amorphous SiO2 surface with an OH density of 4.1 nm⁻², dicarbonyl(cyclopentadienyl)(ethyl)ruthenium adsorbed, 1.45 nm² of surface per supercell
functional: transition-state theory on rev-vdW-DF2//r2SCAN+rVV10
remark: not checked against measurements; one patch of a glass that a learned potential made; the slab has a lower form
molecular desorption activation energy from the local Arrhenius slope at 250 °C: 0.85 eV
decadic logarithm of the molecular desorption rate constant in s⁻¹ at 150 °C: 9.1
decadic logarithm of the molecular desorption rate constant in s⁻¹ at 250 °C: 11.1
decadic logarithm of the molecular desorption rate constant in s⁻¹ at 350 °C: 12.4